Simulation summary

compound  symmetry  case  functional  result
Si6C5Ge  Pmm2  neutral Ge interstitial, 48-atom cell  GFN1-xTB (tight binding)  mean density of states in a window of roughly ±0.4 eV centred on E_F 0.081 states/eV per atom
In4Al3GaP6As2  Pm  -  DFT (PBE)  crystal density 4.048 g/cm3; ⟨d_NN⟩ 2.461 Å; unit-cell edge length a 7.075 Å; lattice constant b 4.087 Å; c-axis length 13.62 Å; lattice parameter β (conventional cell) 100.0 °
AgAl  R-3m  (11-20) surface, 7.4 Å film  optB88-vdW  mean density of states in a window of roughly ±0.2 eV centred on E_F 0.338 states/eV per atom
Ca4BiAs  I4mm  Ni incorporated on the As sublattice, substitution level 1/5  MACE-MPA-0 (machine-learned potential)  substitution energy E_sub 3.17 eV